Computed values

An antimony-for-silicon substitution in Mg2SnSiO6 (R3, #146) (1 in 4) was studied in PBEsol (remark: doubtful), where its substitution energy equals 5.54 eV. Within PBE, Cu substituting for Co in delafossite PdCoO2 (R-3m) (1 in 7) is found to have a substitution energy of 1.70 eV. Within PBE, a bismuth-for-zinc substitution in zinc tin arsenide (P-4m2, #115) (1 in 8) is found to have a substitution energy of 1.82 eV. Within PBE+D3(BJ), a phosphorus-for-selenium substitution (site 3 of 4) in HfZrTi2Se8 (P2/m, #10) (1 in 16) is found to have a substitution energy of 1.65 eV. Within PBEsol, a germanium-for-boron substitution (site 2 of 3) in GaB3As3Sb (Pmm2, #25) (1 in 12) is found to have a substitution energy of 0.88 eV. A strontium-for-calcium substitution in BaCaNb2O6 (P4mm, #99) (1 in 4) was studied in PBEsol (remark: doubtful: it includes the strain energy of another functional's geometry), where its substitution energy equals -0.47 eV. A cadmium-for-indium substitution (site 2 of 2) in ScAlIn2N4 (P2/m, #10) (under -1% of biaxial strain in the (001) plane (on the ordered crystal's own axes), 1 in 8) was studied in PBEsol (remark: doubtful: it includes the strain energy of another functional's geometry), where its substitution energy equals 1.84 eV. A titanium-for-zirconium substitution in zirconium trichloride (P63/mcm, #193) (1 in 6) was studied in PBE+D3(BJ), where its substitution energy equals 0.48 eV. Within LDA, a tungsten-for-chromium substitution in CrFeAl2 (P4/mmm, #123) (1 in 8) is found to have a substitution energy of 0.30 eV. Within revTPSS, a titanium-for-scandium substitution (site 2 of 2) in Sc3AlN4 (I4/mmm, #139) (1 in 12) (remark: doubtful: it includes the strain energy of another functional's geometry) is found to have a substitution energy of 0.50 eV. A chlorine-for-sulfur substitution (next to 1 Mo and 2 Ta) in TaMo2ReS8 (Pmm2, #25) (1 in 16) was studied in r²SCAN+D3(BJ), where its substitution energy equals -0.38 eV. Within PBEsol, a zirconium-for-indium substitution (site 1 of 2) in Y2Sc3In2N7 (Imm2, #44) (1 in 4) (remark: doubtful: it includes the strain energy of another functional's geometry) is found to have a substitution energy of -4.30 eV. Within PBE+D3(BJ), a lead-for-gallium substitution in In3AlGa2P3As3 (Cm, #8) (1 in 8) (remark: doubtful: it includes the strain energy of another functional's geometry) is found to have a substitution energy of 1.25 eV. An oxygen-for-nitrogen substitution in rock-salt zirconium nitride (1 in 16) was studied in PBEsol, where its substitution energy equals -1.43 eV. Au substituting for Zn in MgZnGeO4 (Imma) (1 in 4) was studied in r2SCAN, where its substitution energy equals 5.33 eV. Within PET-OMat-S (machine-learned potential), a magnesium-for-indium substitution (site 5 of 6) in In6Al2N7As (Cm, #8) (1 in 12) is found to have a substitution energy of -1.35 eV.